Compound & Theory & Remark & Valence band discontinuity ΔEv (positive if higher in the film) [eV] & Conduction band discontinuity ΔEc (positive if higher in the film) [eV] \\
\hline
AgCu2PS4(010) [Pmn21] covered by InGaSb2(100) [P-4m2] [zincblende (110)] & r²SCAN+rVV10 with HSE06 band edges & - & 1.34 & -1.05 \\
InPO4(011) [Cmcm] covered by Cs2PtCl6(100) [Fm-3m] & r²SCAN+rVV10 with HSE06 band edges & - & 1.55 & 0.18 \\
CdSiAs2(110) [I-42d] covered by Ge(110) [Fd-3m] & r²SCAN+rVV10 with HSE06 band edges & not checked against measurements & 0.82 & 0.03 \\
F-43m ZnTe(110) on P-4m2 InGaSb2(100) [zincblende (110)], fit 2 & HSE06 & not checked against measurements & -0.89 & 1.04 \\
MgAl2Se4(0001) [R-3m] covered by InSe(0001) [R3m] & r²SCAN+rVV10 with HSE06 band edges & - & -0.20 & -1.03 \\
B6O(0001) [R-3m] covered by WS2(0001) [P63/mmc] & r²SCAN+rVV10 with HSE06 band edges & - & 2.07 & 0.77 \\
SrMoO4(001) [I41/a] covered by Si(100) [Fd-3m] & r²SCAN+rVV10 with HSE06 band edges & - & 4.65 & 0.59 \\
AgAlS2(103) [I-42d] covered by AgAlSe2(103) [I-42d] & r²SCAN+rVV10 with dielectric-dependent hybrid r²SCAN band edges & not checked against measurements & 0.65 & -0.37 \\